Ba3HfSn2O9 (P-3m1), (10-10) surface, ending in half a plane of O over BaSnO, 2 O and BaHfO, from the bulk band edges / DFT-HSE06 / EA: 2.84 eV
MgSnB2O6 (R-3), N dopant on an O site (N_O) / r2SCAN with HSE06 band edges / (+3/+2) level relative to the valence band maximum: 0.29 eV / (+3/+2) level's depth below the conduction band minimum: 5.55 eV / (+2/+1) level relative to the valence band maximum: 1.08 eV / (+2/+1) level's depth below the conduction band minimum: 4.76 eV / (+1/0) level relative to the valence band maximum: 1.44 eV / donor ionization energy (+1/0): 4.40 eV
Ba1.3Sr0.7CuO3 (Immm), random alloy / DFT-r2SCAN / formation energy from the elements: -2.22 eV atom⁻¹
Al4Sr (I4/mmm), (101) facet, top layer half a plane of Sr, then Al / DFT-r2SCAN / isotropic part of the surface stress tensor (positive for tension): 0.6 N/m
ordered SrZr0.5Ti0.5O3 (I4/m), (110) facet, top layer O, then ZrTiO2, from the bulk band edges / DFT-r2SCAN / ionization potential (IP): 6.21 eV
beta-gallium oxide (C2/m), C dopant on an O site complexed with a Zr dopant on a Ga site (C_O–Zr_Ga) / DFT-HSE06 / magnetic moment (q = +1): 0 Bohr magnetons / magnetic moment (q = -1): 0 Bohr magnetons
thorium nitride bromide (ThNBr) (P4/nmm), O dopant on a Br site (O_Br) / DFT-HSE06 / (+1/-1) level relative to the valence band maximum: 1.21 eV / (+1/-1) level's depth below the conduction band minimum: 2.42 eV
ordered CdTe0.75Se0.25 (P-43m), self-trapped hole (STH) / r2SCAN+rVV10 (remark: no self-trapped carrier was found) / trapping energy: 0.00 eV